Calculated properties

compound & symmetry & case & theory & remark & substitution energy E$_{sub}$ [eV] \\
\hline
GeSi$_{5}$C$_{5}$Sn & P3 & substitutional As on the C site (AsC) (site 2 of 3), 1 in 30 & HSE06 & doubtful: it includes the strain energy of another functional's geometry & 2.8 \\